DFT results

Crystal	System	Method	Ir 5d character of the excess-electron orbital in the relaxed anion [%]	C 2p character of the excess-electron orbital in the relaxed anion [%]	P 3p character of the excess-electron orbital in the relaxed anion [%]	Proportion of the additional electron's orbital in the relaxed negative ion not described by the free atoms' occupied shells [%]	Root-mean-square radius of the excess electron's orbital at the optimized anion geometry [Å]
gaseous IrCp(PMe3)	name: (cyclopentadienyl)(trimethylphosphine)iridium	ωB97M-V//ωB97X-D3(BJ)	58	28	6	6	1.9